Calculated properties

Q: What does DFT (PBEsol) give for the Zn2AgZr (1 1 0) surface (Fm-3m) (6.8 Å thick film)?
A: The workfunction is 4.33 eV.